RPBE gives an interstitial O atom at the (310) boundary of a Σ5 [001] symmetric tilt bicrystal of CsCl-type NiAl (1.29 solute atoms per nm²) (remark: not checked against measurements) a segregation energy at the most favourable site relative to the corresponding bulk NiAl site, negative if bound of -1.91 eV.